First-principles data

Formula & Space group & System & Method & Remark & Result \\
\hline
Mg2Hg3Zn3S8 & P3m1 & - & GLLB-SC & - & computed smallest direct gap 1.250 eV \\
ScAl2N3 & Cmc21, orthorhombic & - & B3LYP & - & computed smallest direct gap 4.677 eV \\
Li4Na2HgPb & P4/mmm, tetragonal & +0.8% biaxial strain in the (001) plane & GGA-PBEsol & - & lattice constant a 5.011 Å; lattice constant c 6.650 Å; density 4.789 g/cm³; mean distance to the nearest neighbour 2.997 Å; shortest distance from Pb to its first shell of neighbours 2.987 Å; longest distance from Pb to its first shell of neighbours 3.543 Å \\
Sn2SiGeSe8 & - & 2D form, +2.4% biaxial strain in its plane & DFT-LDA & - & ionization energy 6.05 eV \\
SnI2 & - & 2D form, on the lattice of GeI2 & DFT-LDA & - & mean electron effective mass 0.23 m_e \\
Li3CuF6 & Pna21, orthorhombic & - & LAK & doubtful: it includes the strain energy of another functional's geometry & formation energy -2.72 eV/atom \\
HfVO4 & P4/mmm, tetragonal & - & LDA (VWN) & - & net magnetic moment 0.17 μB/atom \\
Co3PdPt2 & P3m1, trigonal & - & r²SCAN & - & density of states within about 0.2 eV of the Fermi level 0.830 states/eV per atom; spin polarisation near the Fermi level -61.86 %; largest spin moment on one atom 2.114 μB \\
MgInAlO4 & R3m, rhombohedral & - & GGA-PBEsol & - & volume 11.2 Å³/atom \\
spinel NiCo2S4 & - & -3.6% biaxial strain in the (110) plane & GGA-PBEsol & - & density of states within about 0.4 eV of the Fermi level 0.490 states/eV per atom; mean in-plane stress, positive in tension -9.969 GPa \\
CdMgS2 & P-6m2, hexagonal & - & rev-vdW-DF2 & - & formation energy -0.87 eV/atom \\
WAg & R-3m, rhombohedral & - & GGA-PBEsol & - & formation energy 0.58 eV/atom \\
Zn3InAlO6 & R3m, rhombohedral & - & GGA-PBEsol & without LO-TO splitting & highest zone-center phonon frequency 672 cm-1 \\
PtZrSSe3 & - & 2D form & GGA-PBE & doubtful & ionization energy 5.47 eV \\
Cd5S3Se2 & R3m, rhombohedral & +3% biaxial strain in the (0001) plane & DFT-LDA & - & energy relative to the unstrained cell 13.86 meV/atom; mean in-plane stress, positive in tension 2.841 GPa \\
Sn2ZrTiO6 & P4mm, tetragonal & at 8 GPa & HSE & doubtful: the step to a band edge, which was taken from another method's bands, may not hold here & computed band gap 2.74 eV \\